First-principles data

formula & symmetry & case & theory & remark & result \\
\hline
sodium antimonate (NaSbO$_{3}$) & R3c & - & LDA & doubtful & ⟨d$_{NN}$⟩ 2.024 Å; lattice constant c 13.24 Å; avg. NN distance at the Sb site (6 neighbors) 1.974 Å \\
MoZrLi$_{2}$O$_{6}$ & R3 & strained +3% in shear between [11$\bar{2}$0] and [0001] & PBE & - & ⟨d$_{NN}$⟩ 1.936 Å; min. Li–1NN distance 1.999 Å; maximum first-shell Li–neighbour separation r$_{max}$ 2.211 Å \\